When Mo6Ni6C (Fd-3m) is calculated with DFT-r2SCAN, the unscreened Drude plasma energy is 2.29 eV, the −Re(ε)/Im(ε) at a wavelength of 633 nm is 0.37, the fraction of incident sunlight absorbed by an opaque specimen is 31 %, the T_vis of a 10 nm film is 15 % and the average imaginary part of the interband relative permittivity (800–2500 nm) is 81.